Simulation summary

r²SCAN gives LaTiO2N (P1) a hole mass (at 18° from b) of 0.43 m_e and a hole mass (at 18° from the normal to the bc plane) of 0.54 m_e.